r²SCAN gives vacant O site near the boundary between non-crystalline Al$_{2}$O$_{3}$ and non-crystalline InGaZn$_{4}$O$_{7}$ (with the Fermi level at the a-InGaZn$_{4}$O$_{7}$ VBM and O$_{2}$ molecules as reference state, 6.7 Å into a-InGaZn$_{4}$O$_{7}$ from interface 2, bonds to 1 gallium, 1 indium and 1 zinc) (remark: one site in one model; not converged with the cell's size; a lower structure may be missing; not checked against measurements) a formation energy (charge +2) of 2.22 eV. HSE predicts that interstitial O in amorphous In-Ga-Zn oxide (In:Ga:Zn = 10:1:1) (at a site where it rests at charge 0 as a peroxide ion, with O bonded to In at 2.28 Å, In at 2.28 Å, and O bonded to Ga at 1.92 Å, In at 2.23 Å, In at 2.60 Å, Fermi level at the conduction band minimum, against ½O2) (remark: a learned potential made the glass; not checked against measurements, and a related check on crystals missed; one site in one model) has a formation energy (charge 0) of 1.01 eV. HISS gives interstitial H near the interfaces of HfO$_{2}$ over SiO$_{2}$ on Si(001) (0.2 Å into the amorphous SiO2 from interface 1, the upper (001) face of Si against SiO2, bonded to 2 Si at charge +1, bonded to 1 Si at charge -1, Fermi level at the VBM of Si, against H2 molecules) (remark: one site in one model; not checked against measurements) a formation energy (charge 0) of 1.16 eV and a formation energy (charge -1) of 2.15 eV. optB88-vdW//rev-vdW-DF2 gives RuO on O-precovered Ru(0001) (3.9 O/nm²) (in-plane cell area 1.02 nm²) (remark: the same calculation in rev-vdW-DF2 missed its lab check on clean surfaces) a formation energy (against Ru(s), H2O(g) and H2(g)) of 1.85 eV and a change in adsorption energy from the clean surface (positive if weaker) of 0.76 eV. rev-vdW-DF2 predicts that Ir(cyclo[CCH2CH2CHCHCH2CH2CH])(EtCp) adsorbed on Ir(111) (remark: this method missed its lab check) has a formation energy (against Ir(s), CH4(g) and H2(g)) of 11.96 eV. RPBE//rev-vdW-DF2 gives Mo((CH3)3CN)2(CH3NCH2)(N(CH3)2) adsorbed on Mo/N-terminated β-Mo2N(001) (remark: the same calculation in rev-vdW-DF2 missed its lab check; the program warned about an electronic state) a formation energy (against Mo(s), CH4(g), NH3(g) and H2(g)) of 12.52 eV. optB88-vdW//rev-vdW-DF2 gives CoCp adsorbed on Al/Co-terminated CoAl(110) (remark: the same calculation in rev-vdW-DF2 missed its lab check) a formation energy (against Co(s), CH4(g) and H2(g)) of 4.85 eV. HISS predicts that an interstitial O$_{2}$ molecule in a-InGaZnO of composition In:Ga:Zn = 2:1:3 (relative to gas-phase O$_{2}$ with the Fermi level at the bottom of the conduction band, in the configuration beside a void that for defect charge 0 is triplet O$_{2}$, one oxygen atom bonded to indium at 2.63 Å and the other to no metal) (remark: a learned potential made the glass; not checked against measurements, and a related check on crystals missed; without dispersion; one site in one model) has a formation energy (charge 0) of 1.81 eV, a formation energy (charge -1) of 0.76 eV and a formation energy (charge -2) of -0.40 eV. RPBE//rev-vdW-DF2 gives C2H5 adsorbed on Si-terminated tetragonal MoSi2(112) (remark: the same calculation in rev-vdW-DF2 missed its lab check) a formation energy (against CH4(g) and H2(g)) of 0.76 eV. r²SCAN predicts that O interstitial in 5:1:3 (In:Ga:Zn) amorphous In-Ga-Zn oxide (at a site where it rests at charge 0 as a peroxide ion, with O bonded to In at 2.15 Å, In at 2.15 Å, Ga at 2.33 Å, and O bonded to Ga at 1.91 Å, In at 2.51 Å, Fermi level at the conduction band minimum, against ½O2) (remark: a learned potential made the glass; not checked against measurements, and a related check on crystals missed; one site in one model) has a formation energy (charge 0) of 0.67 eV and a formation energy (charge -2) of -0.49 eV. rev-vdW-DF2 predicts that MoO(C$_{6}$H$_{6}$) on Mo(110) (remark: this method missed its lab check) has a formation energy (against Mo(s), CH4(g), H2O(g) and H2(g)) of 3.29 eV. HSE predicts that an interstitial O$_{2}$ molecule in a-InGaZnO of composition In:Ga:Zn = 1:4:1 (vs. gas-phase O$_{2}$, Fermi level set to the CB edge, site by a void, relaxed structure for q = 0: triplet O$_{2}$, zero metal coordination on each O) (remark: a learned potential made the glass; not checked against measurements, and a related check on crystals missed; without dispersion; one site in one model) has a formation energy (charge 0) of 1.28 eV, a formation energy (charge -1) of 0.35 eV and a formation energy (charge -2) of -0.12 eV. RPBE//rev-vdW-DF2 predicts that the cyclo-C(CH$_{3}$)(NCH$_{3}$)N(CH$_{3}$)SiH adsorption structure on Co(0001) (remark: the same calculation in rev-vdW-DF2 missed its lab check; some starts fell apart, so it may be short-lived) has a formation energy (against CH4(g), NH3(g), SiH4(g) and H2(g)) of 5.80 eV. optB88-vdW//rev-vdW-DF2 gives SiHCH$_{2}$CHCH$_{2}$/NiSi$_{2}$(111) (Si-terminated) (remark: the same calculation in rev-vdW-DF2 missed its lab check) a formation energy (against CH4(g), SiH4(g) and H2(g)) of 1.73 eV. HISS gives the F_O defect in a-In-Ga-O (In/Ga = 1/2) (E$_{F}$ = E$_{C}$, relative to ½F$_{2}$ and ½O$_{2}$, O site bonded in the pristine host to Ga at 1.90, 1.90 and 1.97 Å and In at 2.54 Å) (remark: a learned potential made the glass; not checked against measurements; one site in one model) a formation energy (charge +1) of 0.49 eV. DD-PBE0 predicts that O interstitial in 3:2:1 (In:Ga:Zn) amorphous In-Ga-Zn oxide (local structure when q = 0: peroxide unit, O–Ga/O–In = 1.86/2.18 Å for one O and 2.16/2.17 Å for the other, E$_{C}$ − E$_{F}$ = 0, energy referred to ½O$_{2}$) (remark: a learned potential made the glass; not checked against measurements, and a related check on crystals missed; a single hole may be bound too weakly; one site in one model; includes a lasting rearrangement of the glass) has a formation energy (charge -1) of 0.04 eV.